{"compound": "orthorhombic lithia", "space_group": "Pnma", "system": "(010)-oriented surface, slab thickness = 7.7 Å", "experiment": "bulk Li2O (Fm-3m): band gap = 8.0 eV (single crystal)", "method": "PBEsol+D3", "calculated energy band gap [eV]": 2.75}
{"compound": "hexagonal nickel dioxide", "space_group": "P6₃mc", "system": "2D sheet, 3-layer-thick film", "method": "rev-vdW-DF2", "calculated energy band gap [eV]": 1.10}
{"compound": "hexagonal zirconium palladium selenide Zr₆PdSe₂", "space_group": "P6̄2m", "method": "DFT-PBEsol", "calculated energy band gap [eV]": 0.00}
{"compound": "orthorhombic Hf-W compound Hf₅W", "space_group": "Cmmm", "method": "HISS", "calculated energy band gap [eV]": 0.00}
{"compound": "tetragonal Pt₅GeP", "space_group": "P4/mmm", "method": "r2SCAN+SOC", "calculated energy band gap [eV]": 0.00}
{"compound": "rhombohedral Ba₂NF", "space_group": "R3̄m", "method": "DFT (r2SCAN)", "calculated energy band gap [eV]": 1.20}
{"compound": "monoclinic ZnSnPSb", "space_group": "Cc", "method": "vdW-DF-cx", "calculated energy band gap [eV]": 0.15}
{"compound": "cubic Sc-Au-Zn compound ScAu₂Zn", "space_group": "Fm3̄m", "method": "hybrid DFT (HSE06)", "calculated energy band gap [eV]": 0.00}